Within r²SCAN+rVV10, a surface Ir atom (bonded to 9 Ir, and to C of the adsorbate; 0.1 Å above the adsorbate-free surface's top heavy atom) beside intact adsorbed Ru(EtCp)2 on clean (111) surface of iridium (adsorption density 0.98 nm⁻²) (remark: partly dissociated, with a bond stretched by over 18%; at best metastable, as a reacted form is lower) is found to have a shortest Ir–Ir bond length of 2.73 angstrom, a maximum bond distance r_max(Ir–Ir) of 2.76 angstrom and an Ir–C(ads) bond length of 2.07 angstrom.